Calculated properties

## Bi3RuMn2O9 (C2/m)
DFT-r2SCAN results
volume per atom: 12.4 Å³ per atom

## MnPd5 (Amm2), +0.75% uniaxial strain along [100]
DFT-HSE06 results
magnetization M: 0.07 Bohr magnetons per atom

## CdCr2VO6 (R3), R3 order with 100% unlike pairs
DFT-PBEsol results
volume per atom: 10.2 Å³ per atom

## BaSn2O3 (C2/c)
DFT-HSE06 results
volume per atom: 21.0 Å³ per atom

## NbCrW4CN5 (Pm)
r²SCAN+rVV10 results
average DOS within approximately ±0.4 eV of the Fermi level: 0.305 states/eV per atom
degree of spin polarisation around EF: 23.29 %
maximum atom-resolved spin moment: 2.477 Bohr magnetons

## InAl4AsPSb3 (P1), P1 order with 80% unlike pairs
MS1 results
remark: doubtful
hole effective mass (harmonic mean over directions): 0.232 m₀

## Sn2HfO4 (P4_2/mbc)
DFT-PBEsol results
electron effective mass: 0.45 m₀

## Co3PtGe4 (C2/m)
DFT-HSE06 results
volume per atom: 13.7 Å³ per atom

## hafnium indium carbide MAX phase (P6_3/mmc)
DFT-r2SCAN results
volume per atom: 17.5 Å³ per atom

## Na2LiCu3C6 (R32)
DFT-HSE06 results
computed Eg: 2.77 eV

## Sr2NiCuP2 (P-6m2)
MS0 results
E_form: -0.80 eV/atom

## YFeI (P-3m1)
vdW-DF2 results
volume per atom: 28.5 Å³ per atom

## Y3Ni4Zn2 (C2/m)
AM05 results
remark: doubtful: it includes the strain energy of another functional's geometry
E_form: -0.31 eV/atom

## krypton (P6_3/mmc)
HSE06+BSE results
binding energy Eb of the lowest-energy direct exciton: 2.136 eV
E_opt (first bright exciton): 6.503 eV
BSE refractive index at 589 nm: 1.460
lab value: Kr (solid, Fm-3m): exciton binding energy = 1.5 eV (Frenkel exciton, gap minus lowest exciton energy), refractive index = 1.346 (at 546.1 nm, solid at the triple point)

## Cs3Rb2CuBiSb (R3m), at 6 GPa
DFT-HSE06 results
computed Eg: 1.68 eV

## Fe5Mn6Ge (Immm)
DFT-r2SCAN results
ρ: 6.990 g/cm3
avg. NN distance rNN: 2.596 angstrom
cell length a: 3.809 angstrom
b: 7.408 angstrom
lattice parameter c: 11.47 angstrom
average distance from the Mn site to its 12 nearest neighbors: 2.674 angstrom